We ran LDA on Rb₂BaSiSe₄ (space group I4̄2m, no. 121) (remark: doubtful: it includes the strain energy of another functional's geometry) and found that its formation energy is -1.10 eV atom⁻¹.

We ran PBEsol on Mg₂Gd₃Cd (space group Cmmm, no. 65) and found that its formation energy is -0.18 eV atom⁻¹.

We ran optB88-vdW on Sn₂SbTe₂Se (space group Pm, no. 6) and found that its formation energy is -0.17 eV atom⁻¹.

When Sn2STe (space group R-3m) is calculated with RPA@r2SCAN, the formation energy is -0.35 eV atom⁻¹.

When CaCuOS (space group P4/nmm) is calculated with PBEsol+D3(BJ), the formation energy is -1.20 eV atom⁻¹.

When SrAt₂ (space group P3̄m1, no. 164) is calculated with r2SCAN+D3(BJ), the formation energy is -1.96 eV atom⁻¹.

We ran r²SCAN on Co₃RuPtNi₃ (space group Fmmm, no. 69) and found that its formation energy is 0.00 eV atom⁻¹.

When Ca2FeBiO6 (space group C2/m) is calculated with LDA (remark: not the ground state; doubtful), the formation energy is -2.36 eV atom⁻¹.